Pt was studied in r2SCAN+SOC, where its average DOS within approximately ±0.2 eV of the Fermi level equals 1.593 states/eV per atom and its ⟨v_F⟩ equals 4.077 10⁵ m/s.
MnCoPt2Pd2Ni10 in No. 139 was studied in DFT (r2SCAN), where its mass density equals 11.24 g/cm³, its average nearest-neighbor distance ⟨d_NN⟩ equals 2.489 Å, its length of lattice vector a equals 5.262 Å, its unit-cell edge length c equals 13.91 Å, its average bond length from Co to its 12 closest atoms equals 2.500 Å and its average bond length from Mn to its 12 closest atoms equals 2.546 Å.